Calculated properties

- monoclinic Bi2S3O12 (C2/c, #15), P atom occupying an O lattice site (site 3 of 6), site fraction 1/24: r2SCAN+rVV10 total magnetization of the cell 1 μB, maximum site-projected spin moment 0.419 μB
- monoclinic Cd8TeSe4S3 (Cm, #8): Stillinger-Weber (force field) cell volume per atom 27.3 Å³ per atom
- monoclinic Ta5V4Mo (Cm, #8): DFT-PBEsol DOS within ~0.4 eV of EF 1.354 states/eV per atom, formation energy referenced to the C2/m phases of V9Mo and Ta9Mo 25.25 meV/atom
- CaTa2O6 (C2/m), (010) surface, 7.6 Å film: DFT-PBEsol computed band-gap energy 3.74 eV [measured: bulk CaTa2O6 (phase not stated): band gap 4.0 eV]
- Na2UO4 (Pbam), N substituting for O (5-fold site), 12.5% N: DFT-r2SCAN computed largest energy gap near the Fermi level 0.839 eV, computed gap between the highest occupied and lowest unoccupied levels 0.482 eV
- TlCNS (Pbcm), (010) surface, 10.0 Å film: TM ionization potential (IP) 5.67 eV
- orthorhombic InGaNAs (Pmm2, #25), neutral Ga self-interstitial, simulation box of 32 atoms: DFT-r2SCAN DOS within ~0.4 eV of EF 0.144 states/eV per atom
- Sc4Ta2BC3 (P1): DFT-r2SCAN calculated density 6.517 g/cm^3, average distance from each atom to its closest neighbor 2.190 Å, cell length a 5.641 Å, lattice constant b 5.655 Å, unit cell dimension c 5.665 Å, mean C–neighbor distance (6 nearest neighbors) 2.281 Å
- 2H-CuAlO2 (P63/mmc): PBEsol+DMFT largest lasting magnetic moment of any d shell in the paramagnetic regime 0.000 μB, max. instantaneous d moment 0.365 μB
- CaC12 (P6/mmm), sheet, 2 layers: SCAN+rVV10 computed band-gap energy 0.00 eV [measured: bulk CaC12 (simple cubic): band gap 0 eV (a metal, no gap)]
- tetragonal HfZr4Zn (P4/mmm, #123): PET-OMat-S (machine-learned potential) cell volume per atom 21.7 Å³ per atom
- Hf3Si2 (P4/mbm), As substituting for Si, 1 in 12: DFT-HSE06 DOS within ~0.4 eV of EF 0.486 states/eV per atom
- tetragonal ZrTi2Fe3 (P4/mmm, #123), neutral Ti vacancy, pure-element reservoirs, 54-atom supercell: DFT-PBEsol (remark: doubtful) formation enthalpy 4.28 eV
- InSb5Se4Te5 (Cm): sX-LDA computed band-gap energy 0.40 eV
- orthorhombic TaCu2Co3Al3 (Amm2, #38): DFT-r2SCAN DOS within ~0.4 eV of EF 0.588 states/eV per atom
- tetragonal Sr2Pd4Ge3Si (P-4m2, #115): DFT-r2SCAN cell length a 4.380 Å, unit cell dimension c 10.16 Å